With r2SCAN+U, we obtain for LiMn2Cr3O8 in R3m a cell volume per atom of 10.4 A^3/atom.
With r2SCAN, we obtain for CrNiRh in Cmmm (spin polarization neglected) a cell volume per atom of 11.9 A^3/atom.
Calculations on Ni3Fe3Se5S3 in Cm with r2SCAN yield a net magnetization of 0.02 μB per atom.
With r2SCAN, we obtain for SrBCBr in Cmce a formation energy per atom of -1.13 eV per atom.
With r2SCAN+rVV10, we obtain for FrCs2AgAt4 in I-4m2 a cell volume per atom of 47.3 A^3/atom.
With r2SCAN, we obtain for YScPd in Pnma a cell volume per atom of 22.9 A^3/atom.
With HSE06, we obtain for BaHg2F6 in P-6 a calculated band gap of 3.92 eV.
Calculations on BaB2S4 in Cc with r2SCAN yield a net magnetization of 0.00 μB per atom.
With r2SCAN, we obtain for MnB3 in P-6m2 a mass density of 4.95 g/cm³, an energy relative to the most stable decomposition products of 104 meV per atom, a cohesive energy of 5.62 eV per atom and a DOS at E_F of 0.15 per eV per atom.
With r2SCAN, we obtain for MnGa3 in Pm-3m a mass density of 6.97 g/cm³, a cohesive energy of 2.97 eV per atom and a DOS at E_F of 0.427 per eV per atom.
With r2SCAN+rVV10, we obtain for PuSI in Pmmn (remark: the magnetic order is undecided) a largest site-resolved magnetic moment of 4.74 Bohr magnetons, a saturation magnetisation μ_0M_s of 0.54 T and an energetic preference for ferromagnetism over the lowest-lying alternative ordering of 0.0 meV per magnetic atom.
Experiment gives KBr (Fm-3m) a density of 2.75 g/cm³ (rocksalt) and a cohesive energy of 3.05 eV per atom. Calculations on B1 KBr with r2SCAN+rVV10 yield a mass density of 2.83 g/cm³ and a cohesive energy of 3.18 eV per atom.
Calculations on joséite-B (Bi4Te2S) with PBE yield a cell volume per atom of 33.8 A^3/atom.
With r2SCANh, we obtain for Li2ZnO2 in P-42m a calculated smallest direct band-gap energy E_g,dir of 4.05 eV and a mass density of 3.64 g/cm³.
With r2SCAN, we obtain for Sr2Mn3Bi2O2 in I4/mmm a cell volume per atom of 20.8 A^3/atom.
With r2SCAN, we obtain for CaHgZrF6 in F-43m a mass density of 4.51 g/cm³ and a cohesive energy of 5.07 eV per atom.
Calculations on TlCl2 in I4/mcm with r2SCAN+rVV10 yield an incompressibility of 20 GPa.
With r2SCAN, we obtain for InSCl in P21/m a net magnetization of 0.00 μB per atom.
With HSE06, we obtain for FeAl2S4 in P-3m1 a calculated smallest direct band-gap energy E_g,dir of 2.40 eV.
With r2SCAN, we obtain for BaFe2(PO4)2 in P-1 a net magnetization of 0.00 μB per atom.
With r2SCAN+rVV10, we obtain for BaAu2Se2 in I41/amd a formation energy per atom of -0.97 eV per atom.
Calculations on Mg2AlSi2N5 in Cc (spin polarization neglected) with r2SCAN yield a mass density of 3.18 g/cm³ and a cohesive energy of 5.43 eV per atom.
Calculations on LiYNi4B4 in C2 with r2SCAN yield a formation energy per atom of -0.40 eV per atom.
With HSEsol, we obtain for NaSnN in P6_3mc a calculated band gap of 1.73 eV.